DFT results

## alpha-bismuth(I) bromide
r2SCAN+rVV10 results
46 component of the elastic stiffness tensor in Voigt notation: -0.6 GPa

## zirconium vanadium germanide (ZrVGe) in P4/nmm
r2SCAN results
partial DOS of Zr 4d states at E_F per eV and Zr atom: 0.48
partial DOS of V 3d states at E_F per eV and V atom: 0.72
partial DOS of Ge 4s states at E_F per eV and Ge atom: 0.003
partial DOS of Ge 4p states at E_F per eV and Ge atom: 0.050

## LiOsO4 in P2/c
r2SCAN results
bare plasma frequency ω_pl: 1.98 eV
root mean square (RMS) electron velocity on the Fermi surface: 2.44 ×10⁵ m/s
ρ·λ: 33.4 ×10⁻¹⁶ Ω m²
lowest plasma frequency ω_p: 0.78 eV
largest principal value of ω_p: 3.17 eV
ρλ product along the best axis: 13.8 ×10⁻¹⁶ Ω m²

## magnesium niobium oxide (MgNb2O4) in Pbcm
r2SCAN results
D_calc: 5.73 g/cm3

## Nb2PtAu intermetallic in Cmmm
r2SCAN results
mean Nb Bader volume: 13.9 Å3
mean Pt Bader volume: 19.8 Å3
mean Au Bader volume: 19.2 Å3

## NaPuO2(CO3) in P63/mmc
r2SCAN+U results
shortest C–O bond length: 1.28 Å
shortest Pu–O bond length: 1.80 Å
shortest Na–O bond length: 2.83 Å

## Sc2Mg2Hf3 in Cmmm
r2SCAN results
unscreened Drude ħω_p: 2.96 eV
lowest of the three principal unscreened plasma energies: 2.05 eV
lowest volume plasmon energy E_p: 14.18 eV
Q_LSP (−ε′/ε″) at 633 nm: 0.61
solar absorptance of an opaque sample: 35 %
luminous transmittance T_lum for a 10 nm thin film: 30 %

## LaIrSbO in P4/nmm
r2SCAN results
average net Bader charge per La atom: 1.98 e
average net Bader charge per Ir atom: -0.75 e
average net Bader charge per Sb atom: 0.14 e
average net Bader charge per O atom: -1.36 e

## TiCu3Al2 intermetallic in P63/mmc
r2SCAN results
cell volume per atom: 13.5 Å³ per atom

## Ag8Si in I4/mmm
r2SCAN results
partial DOS of Ag 4d states at E_F per eV and Ag atom: 0.045
partial DOS of Si 3p states at E_F per eV and Si atom: 0.68

## FrCdCmSe3 in Cmcm
r2SCAN+rVV10 results
electron effective mass along a: 0.27 m0
electron m* (∥ c): 0.28 m0
electron effective mass along [010]: 0.36 m0

## titanium vanadium manganese nitride (TiVMnN) in I4mm
r2SCAN results
Im ε_inter at ħω = 3 eV: 22
Im ε_inter at ħω = 5 eV: 8.6

## Sr6Pd3Ag in P21/m
r2SCAN results
electric field gradient (EFG) V_zz at silver nuclei: -6.07 ×10²¹ V/m²
η_Q(Ag): 0.04

## CaMg4In2 in P42/mnm
r2SCAN results
remark: elastically unstable
11 component of the elastic stiffness tensor in Voigt notation: 41.9 GPa
12 component of the elastic stiffness tensor in Voigt notation: 46.6 GPa
13 component of the elastic stiffness tensor in Voigt notation: 24.8 GPa
33 component of the elastic stiffness tensor in Voigt notation: 88.5 GPa
44 component of the elastic stiffness tensor in Voigt notation: 24.3 GPa
66 component of the elastic stiffness tensor in Voigt notation: 23.3 GPa

## beryllium antimonide (BeSb2) in C2/c
r2SCAN+rVV10 results
cell volume per atom: 25.9 Å³ per atom

## Y2MgCrO6 in P-1
r2SCAN+U results
average net Bader charge per Y atom: 2.23 e
average net Bader charge per Mg atom: 1.75 e
average net Bader charge per Cr atom: 2.09 e
average net Bader charge per O atom: -1.38 e